Task: estimate the B2GP-PLYP-D3(BJ)//ωB97X-D3(BJ) result for the gas-phase electron–IrCl2(NH2) collision process yielding the IrCl(NH2)⁺ fragment ion, a neutral Cl atom and 2 free electrons (remark: not checked against measurements).
Answer: thermochemical threshold at 0 K 12.03 eV

Task: estimate the B2GP-PLYP-D3(BJ)//ωB97X-D3(BJ) result for gaseous PMe2(NCO) (name: (isocyanato)dimethylphosphine) (remark: not checked against measurements).
Answer: IE_v 8.87 eV and first adiabatic ionization energy 8.13 eV

Q: What does r2SCAN-D4/SMD//B3LYP-D4 with 12 explicit outer waters give for the reaction [Pt(H2O)4]²⁺ + CH2N5⁻ ⇌ [Pt(CH3N5)(OH)(H2O)2]⁺ + H2O in aqueous solution (ligand, in any protonation state: 5-aminotetrazolate) (remark: the same calculation in ωB97M-V/SMD missed its lab check; the method's mean absolute error on like measurements is 1.9 log units)?
A: The common logarithm of the equilibrium binding constant at 25 °C is 13.7.

Q: What does optB88-vdW//rev-vdW-DF2 give for CHNC(CH3)NCH on Al/Co-terminated CoAl(110) (remark: the same calculation in rev-vdW-DF2 missed its lab check)?
A: The ΔE_f (vs. CH4(g), NH3(g), H2(g)) is 4.50 eV.

Q: What does r2SCAN+rVV10 give for TiI4 adsorbed on the Ir(111)(2×2)-O surface with O in fcc hollows at 1/4 ML (0.98 intact molecules per nm²) (remark: at best metastable, as a reacted form is lower in r2SCAN+rVV10; a bond of the surface opens)?
A: The deformation energy of the surface is 2.44 eV, the E_def(adsorbate) is 2.41 eV, the adsorbate-surface interaction energy relative to the deformed fragments is -9.17 eV, the non-local van der Waals contribution to the adsorption energy is -1.25 eV, the change in zero-point energy upon adsorption is 0.02 eV and the highest harmonic vibrational frequency of the adsorbate is 746 cm^-1.

Q: What does optB88-vdW//r2SCAN+rVV10 give for the reaction OH* + iPrOH → OiPr* + H2O (iPrOH = isopropanol) on a-SiO2 with a surface OH coverage of 4.1 per nm² (1.45 nm² periodic slab model) (remark: not checked against measurements; one patch of a glass that a learned potential made; the slab has a lower form)?
A: The ΔE, separated reactants → separated products is -0.22 eV.

Q: What does B3LYP-D4/C-PCM give for the aqueous cleavage of the Si-Si bond of SiH2(OH)-Si(SiH3)3 (a cluster model of silicon) by HF (3 further explicit waters, etchant at 1 mol/L, associative path) (remark: this method missed its lab check)?
A: The free-energy increase ΔG at 25 °C between the two states identified by ωB97M-V as setting the barrier is 66.5 kJ mol⁻¹.

Task: estimate the PBE0-D3(BJ)//ωB97X-D3(BJ) result for the vapor-phase conversion of IrCl(CO)2 into IrHCl2(CO)2 via HCl oxidative addition (remark: the same calculation in ωB97M-V missed its lab check on transition metals' reaction enthalpies).
Answer: Δ_rH(298 K) -93.5 kJ mol⁻¹

Task: estimate the RPBE//rev-vdW-DF2 result for Ta5P3 [#62] (remark: not checked against measurements).
Answer: E_f (from solid Ta and black phosphorus) -0.76 eV per atom

Q: What does rev-vdW-DF2//r2SCAN+rVV10 give for the reaction SiCl2(g) + H* → SiHCl2* (insertion in a surface bond) at a surface C atom on 4H-polytype SiC(000-1) covered by H (0.98 nm² simulation cell) (remark: not checked against measurements)?
A: The adsorption energy before reaction (negative if bound) is -0.35 eV and the ΔE_rxn from the separated reactants to the product is -1.74 eV.

Q: What does r2SCAN meta-GGA give for an O atom (bonded to 3 In; 3.07 Å from the defect) at an O vacancy (charge +2; the missing O was bonded to 2 In and 2 Zn; nearest metals In at 2.0 Å, Zn at 2.5 Å, In at 2.6 Å, Zn at 3.1 Å and Zn at 3.3 Å) in amorphous InGaZnO4 of low density (5.53 g/cm³) (remark: such values missed their lab check; a learned potential made the glass; includes a lasting rearrangement of the glass)?
A: The ¹⁷O quadrupolar coupling constant C_Q is 4.96 MHz and the quadrupole asymmetry parameter η is 0.50.

Q: What does harmonic transition-state theory on r2SCAN+rVV10//rev-vdW-DF2 give for CO_ad → C_ad + O_ad on the (10-11) surface of Ru (remark: the same calculation in rev-vdW-DF2 missed its lab check on barriers)?
A: The log10 of the forward rate coefficient in s⁻¹ at 200 °C is -3.2, the log10 of the forward rate coefficient in s⁻¹ at 300 °C is -0.5, the log10 of the forward rate coefficient in s⁻¹ at 400 °C is 1.4, the log10 of the backward rate constant in site⁻¹ s⁻¹ at 300 °C and unit coverages is -8.1 and the log10 of the reaction probability per gas-surface collision at 300 °C is 0.0.

Task: estimate the optB88-vdW//rev-vdW-DF2 result for atomic Si adsorbed on Si-terminated NiSi2(111) (remark: the same calculation in rev-vdW-DF2 missed its lab check).
Answer: ΔE_f [SiH4(g)/H2(g) reference] -0.09 eV

Task: estimate the rev-vdW-DF2 result for the decomposition of chemisorbed or physisorbed CH3N(C)CH2CH2N(CH2)CH3 to surface-bound CH3N(C)CH2CH2N(CH)CH3 and H on Al/Ni-terminated NiAl(110).
Answer: C-H bond length in the transition state (breaking bond) 1.75 Å, absolute value of the transition-state imaginary frequency, frozen slab 779 cm^-1, net atomic Bader charges summed over the adsorbate in the transition state -1.90 e and ΔZPE‡ (forward) -0.14 eV

Task: estimate the r2SCAN meta-GGA result for the bcc Mo(110) / I4/mmm Al4Ca(100) junction (written bottom/top, 21:3 surface unit cells matched, mismatch strain up to 0.8%, each crystal twisted by 9° from the previous one (close-packed rows)) (remark: an idealized interface).
Answer: Mo–Al4Ca interlayer spacing (Mo bottom, Al4Ca top) 2.28 Å, smallest Mo–Al spacing between the lower Mo and the upper Al4Ca 2.53 Å and smallest Mo–Ca spacing between the lower Mo and the upper Al4Ca 3.14 Å

Q: What does r2SCAN+rVV10 give for Be-doped wurtzite GaN with 18.8% cation substitution and compensating N vacancies on 6.25% of N sites (zero stress, one Ga39Be9N45 SQS supercell, best unconstrained minimum-energy path found for switching 48 f.u.)?
A: The volume per cation at the transition state is 22.23 Å^3, the c/a ratio at the transition state is 1.645 and the calculated energy gap (at the transition state) is 1.54 eV.